WMo (Amm2, No. 38), (010) face, film 8.9 angstroms in thickness | r²SCAN | mean nearest-neighbour (NN) spacing: 2.660 Å | separation of the film's two opposite outermost atomic planes: 6.584 Å | shortest interatomic distance d_min: 2.649 Å
TiMnRuSn (F4̄3m, No. 216), (110) face, film 6.5 angstroms in thickness | PBEsol | mean nearest-neighbour (NN) spacing: 2.554 Å | separation of the film's two opposite outermost atomic planes: 4.950 Å | shortest interatomic distance d_min: 2.444 Å
molybdenum dioxide, slab model of the (110) surface, about 10 Å thick, with selenium in place of the outermost oxygen | PBEsol | mean nearest-neighbour (NN) spacing: 2.024 Å | thickness d from the bottommost to the topmost atom: 11.54 Å | first-neighbor distance from a substitutional site to the film's host atoms: 2.623 Å
Ag₂HgGeSe₄ (I4̄2m, No. 121), (100) face, film 5.9 angstroms in thickness | r²SCAN | mean nearest-neighbour (NN) spacing: 2.415 Å | separation of the film's two opposite outermost atomic planes: 5.798 Å | shortest interatomic distance d_min: 2.287 Å
NbVCo₂ (P4/mmm, No. 123), (110) face, film 7.8 angstroms in thickness | PBEsol | mean nearest-neighbour (NN) spacing: 2.389 Å | separation of the film's two opposite outermost atomic planes: 6.141 Å | shortest interatomic distance d_min: 2.227 Å
KZrSe₂F (P2₁/m, No. 11), (010) face, film 5.7 angstroms in thickness | r²SCAN | mean nearest-neighbour (NN) spacing: 2.350 Å | separation of the film's two opposite outermost atomic planes: 6.721 Å | shortest interatomic distance d_min: 1.911 Å
RuTlTeO₆ (P312, No. 149), (112̄0) face, film 5.3 angstroms in thickness | PBEsol | mean nearest-neighbour (NN) spacing: 1.889 Å | separation of the film's two opposite outermost atomic planes: 5.063 Å | shortest interatomic distance d_min: 1.691 Å
Ti₂Fe₃Sb₂ (R3m, No. 160), (112̄0) face, film 6.3 angstroms in thickness | r²SCAN | mean nearest-neighbour (NN) spacing: 2.475 Å | separation of the film's two opposite outermost atomic planes: 4.567 Å | shortest interatomic distance d_min: 2.289 Å
TiMoN2 (P-3m1), (10-10) surface, 7.4 Å film | r²SCAN | mean nearest-neighbour (NN) spacing: 2.072 Å | separation of the film's two opposite outermost atomic planes: 6.194 Å | shortest interatomic distance d_min: 1.973 Å
Ti₂Ge (P6̄2m, No. 189), (101̄0) face, film 6.0 angstroms in thickness | r²SCAN | mean nearest-neighbour (NN) spacing: 2.610 Å | separation of the film's two opposite outermost atomic planes: 4.350 Å | shortest interatomic distance d_min: 2.569 Å
Ti₄Mo (I4/m, No. 87), (110) face, film 10.1 angstroms in thickness | r²SCAN | mean nearest-neighbour (NN) spacing: 2.625 Å | separation of the film's two opposite outermost atomic planes: 8.625 Å | shortest interatomic distance d_min: 2.507 Å
Nb₃TeI₇ (P3m1, No. 156), 2D slab, 2-layer stack | r2SCAN+D3(BJ) | mean nearest-neighbour (NN) spacing: 2.813 Å | thickness d from the bottommost to the topmost atom: 10.93 Å | average layer spacing d_avg: 6.992 Å
Ga₃AlAs₂Sb₂ (Cm, No. 8), (010) face, film 6.3 angstroms in thickness | r²SCAN | mean nearest-neighbour (NN) spacing: 2.499 Å | separation of the film's two opposite outermost atomic planes: 4.897 Å | shortest interatomic distance d_min: 2.422 Å
Ti₄TaRu (C2/m, No. 12), (010) face, film 6.7 angstroms in thickness | r²SCAN | mean nearest-neighbour (NN) spacing: 2.583 Å | separation of the film's two opposite outermost atomic planes: 4.521 Å | shortest interatomic distance d_min: 2.526 Å
Sc₃Rh₂, slab model of the (0001) surface, about 11 Å thick, with zirconium in place of the outermost scandium | PBEsol | mean nearest-neighbour (NN) spacing: 2.679 Å | thickness d from the bottommost to the topmost atom: 9.091 Å | first-neighbor distance from a substitutional site to the film's host atoms: 2.602 Å
Ga₃Al₂P₂Sb₃ (Cm, No. 8), (010) face, film 8.3 angstroms in thickness | r²SCAN | mean nearest-neighbour (NN) spacing: 2.432 Å | separation of the film's two opposite outermost atomic planes: 7.055 Å | shortest interatomic distance d_min: 2.324 Å
KNaPdSe2 (Cmc21), (110) surface, 14.3 Å film | PBEsol | mean nearest-neighbour (NN) spacing: 2.688 Å | separation of the film's two opposite outermost atomic planes: 13.41 Å | shortest interatomic distance d_min: 2.359 Å
Y6AsN2S2 (C2/m), (110) surface, 10.6 Å film | r²SCAN | mean nearest-neighbour (NN) spacing: 2.431 Å | separation of the film's two opposite outermost atomic planes: 9.438 Å | shortest interatomic distance d_min: 2.176 Å
nickel diantimonide (Pa3̄, No. 205), (001) face, film 6.2 angstroms in thickness | r²SCAN | mean nearest-neighbour (NN) spacing: 2.446 Å | separation of the film's two opposite outermost atomic planes: 4.068 Å | shortest interatomic distance d_min: 2.437 Å
PdNi₂Sn₄ (C2/m, No. 12), (110) face, film 3.9 angstroms in thickness | r²SCAN | mean nearest-neighbour (NN) spacing: 2.561 Å | separation of the film's two opposite outermost atomic planes: 2.845 Å | shortest interatomic distance d_min: 2.528 Å
In3GaPAs3 (Cm), (010) surface, 10.5 Å film | HSE06 | mean nearest-neighbour (NN) spacing: 2.503 Å | separation of the film's two opposite outermost atomic planes: 9.140 Å | shortest interatomic distance d_min: 2.334 Å
C14 Laves phase TaV₂, (101̄0) face, film 4.4 angstroms in thickness | r²SCAN | mean nearest-neighbour (NN) spacing: 2.538 Å | separation of the film's two opposite outermost atomic planes: 2.863 Å | shortest interatomic distance d_min: 2.391 Å
RhSb (Pnma), (001) surface, 6.3 Å film | r²SCAN | mean nearest-neighbour (NN) spacing: 2.608 Å | separation of the film's two opposite outermost atomic planes: 5.249 Å | shortest interatomic distance d_min: 2.578 Å
CaWF6 (Fm-3m), (110) surface, 8.9 Å film | r²SCAN | mean nearest-neighbour (NN) spacing: 1.992 Å | separation of the film's two opposite outermost atomic planes: 8.344 Å | shortest interatomic distance d_min: 1.870 Å